Computed values

* HgCd4STe4 [R3m]: r²SCAN+D3(BJ) ΔHf -0.49 eV atom⁻¹
* Na2CdSnSe4 [No. 82]: vdW-DF3-opt1 (remark: doubtful: it relaxed to a cell whose proportions differ from the given one's by over 8%) ΔHf -0.70 eV atom⁻¹
* orthorhombic indium vanadate: DFT-r2SCAN ΔHf -2.31 eV atom⁻¹
* Cd3BiClI2 [No. 6]: DFT-HSE06 ΔHf -0.60 eV atom⁻¹
* K2Au2ICl3 [No. 8]: DFT-HSE06 (remark: doubtful: it includes the strain energy of another functional's geometry) ΔHf -1.13 eV atom⁻¹
* NaLaAuBi [No. 216]: WC ΔHf -0.65 eV atom⁻¹
* W4Ru [I4/m]: DFT-HSE06 (remark: doubtful: it includes the strain energy of another functional's geometry) ΔHf 0.14 eV atom⁻¹
* Sr2NiZnN [No. 123]: DFT-HSE06 ΔHf -0.24 eV atom⁻¹
* Hf2V2CN3 [No. 123]: DFT (LDA) (remark: doubtful: it includes the strain energy of another functional's geometry) ΔHf -1.51 eV atom⁻¹
* Mg5SSe4 [No. 71]: PET-OMat-S (machine-learned potential) ΔHf -1.27 eV atom⁻¹
* Sr4Ga6O12Te [No. 217]: MACE-MPA-0 (machine-learned potential) ΔHf -2.34 eV atom⁻¹
* Mo4IrPt3 [Amm2]: DFT (LDA) (remark: doubtful: it includes the strain energy of another functional's geometry) ΔHf -0.36 eV atom⁻¹
* LiTiRhGe [No. 216]: DFT-r2SCAN ΔHf -0.79 eV atom⁻¹
* WC-type zirconium monosulfide [No. 187]: r²SCAN+SOC ΔHf -1.89 eV atom⁻¹
* ZrCoZnIn [No. 216]: MS2 (remark: doubtful: it includes the strain energy of another functional's geometry) ΔHf -0.23 eV atom⁻¹
* barium peroxide (BaO2) [No. 63]: RPA@r²SCAN (remark: doubtful: it includes the strain energy of another functional's geometry) ΔHf -2.05 eV atom⁻¹ [observed: BaO2 (tetragonal, I4/mmm): formation enthalpy -630 kJ/mol, or -2.18 eV/atom (298 K)]
* Sc2GeS [No. 166]: DFT-HSE06 (remark: doubtful: it includes the strain energy of another functional's geometry) ΔHf -1.49 eV atom⁻¹
* In7P5Sb2 [No. 160]: r²SCAN+SOC (remark: doubtful: it includes the strain energy of another functional's geometry) ΔHf -0.29 eV atom⁻¹
* BaCuGe [No. 187]: DFT-PBEsol ΔHf -0.37 eV atom⁻¹
* Ag2HgSnS4 [No. 121]: DFT-HSE06 ΔHf -0.33 eV atom⁻¹
* LiScPb2O6 [No. 146]: r²SCAN+rVV10 ΔHf -1.91 eV atom⁻¹
* Al3N2P [No. 156]: SevenNet-0 (machine-learned potential) ΔHf -0.93 eV atom⁻¹
* ScY2AlN4 [No. 10]: MACE-MPA-0 (machine-learned potential) ΔHf -1.49 eV atom⁻¹
* Ba4MgTe5 [No. 166]: DFT-HSE06 (remark: doubtful: it includes the strain energy of another functional's geometry) ΔHf -1.78 eV atom⁻¹